DFT results

At the ωB97X-D3(BJ) level, the gas-phase abstraction Cu(P(CH3)3)Cp + H → Cu(P(CH2)(CH3)2)Cp + H2 shows a Hirshfeld charge of Cu in the first product of 0.28 e, an internuclear distance R(H–H) of the bond created in the second product of 0.76 Å and a Mayer bond order (MBO) of the H–H bond formed in the second product of 1.00.